First-principles data

Rb2MgCrF6 in P4/mbm by r2SCAN+U -> formation energy -3.21 eV atom⁻¹
Li11Bi2I5 in R3m by r²SCAN -> formation energy -1.02 eV atom⁻¹
SrNbN2 in R-3m, spin polarisation off by GGA-PBE -> formation energy -0.94 eV atom⁻¹
perovskite KTiO2F by r2SCAN+rVV10 -> formation energy -3.14 eV atom⁻¹